DFT results

1. α-cristobalite SiO₂(101) surface with 4.9 single silanol groups per nm², band of the bend of OH bonded to Si (mixed with the Si-O stretch of OH bonded to Si; 2 modes per cell) at the reacting site before the step O-SiMe3* + MgCp2 → O-Mg(C5H5)* + Si(C5H5)Me3 (earlier: SiMe3(NMe2) binds at O-H and loses NMe2 as HNMe2), cell covering 1.6 square nanometres: r2SCAN+rVV10 (remark: such values missed their lab check in r2SCAN+rVV10) harmonic wavenumber (intensity-weighted mean) 900 cm-1
2. hydroxylated monoclinic HfO₂(-111) slab carrying 2.3 bridging and 2.3 terminal OH groups per square nanometer, band of the torsion of OH bonded to Hf (mixed with the Hf-O stretch of OH bonded to Hf; one mode per cell) at the reacting site before the step O-H* + InMe3 → O-InMe2* + CH4, cell covering 1.3 square nanometres: r2SCAN+rVV10 (remark: such values missed their lab check in r2SCAN+rVV10) harmonic wavenumber 533 cm-1